PdPt2Ni3Ge2Si in No. 6 was studied in PBEsol, where its mean distance from Pt to its 11 nearest neighbours equals 2.712 Å and its mean distance from Pd to its 11 nearest neighbours equals 2.709 Å.